{"compound": "V6O11", "space_group": "P-1, No. 2", "method": "r²SCAN+U", "shear modulus of elasticity [GPa]": 97, "Young's modulus E [GPa]": 251}